{"formula": "Si dangling bond back-bonded to two O atoms and one Si atom near the SiO2/Si0.75Ge0.25(110) interface (Si0.75Ge0.25 strained to Si)", "case": "z = 1.4 Å into amorphous SiO2, with z = 0 at interface 1", "xc": "HSE06", "remark": "one site in one model; this method missed its lab check", "trap energy ET − EV for the +1/0 transition, with respect to the Si0.75Ge0.25 valence band [eV]": 0.35, "(+1/0) charge transition level below the CBM of Si0.75Ge0.25 [eV]": 0.55, "Et − Ev (+1/0), a-SiO2 [eV]": 4.16, "conduction band minimum of amorphous SiO2 minus the (+1/0) charge transition level [eV]": 3.31}